DFT results

According to DFT (PBEsol), SrCl2 in P42/mnm has a ⟨ε_∞⟩ of 2.647, a mean long-wavelength refractive index of 1.627 and a birefringence n_∥ − n_⊥ relative to the optic axis of 0.034. When SrCl2 (Fm-3m) is measured, the refractive index is 1.65 (at 589 nm). When SrCl2 (fluorite, Fm-3m) is measured, the electronic permittivity is 2.72 (low temperature).